W-Mo-Si metallic glass (31 at.% Mo and 19 at.% Si, balance W) | r2SCAN meta-GGA (remark: a learned potential made the glass) | ρKG(300 K) 154 μΩ·cm
Ni-Si metallic glass (33 at.% Si, balance Ni) | r2SCAN meta-GGA (remark: a learned potential made the glass) | ρKG(300 K) 137 μΩ·cm
amorphous Cr50Al25C25 | r2SCAN meta-GGA (remark: a learned potential made the glass) | ρKG(300 K) 222 μΩ·cm
amorphous Zr55Ta25Si20 | r2SCAN meta-GGA (remark: a learned potential made the glass) | ρKG(300 K) 182 μΩ·cm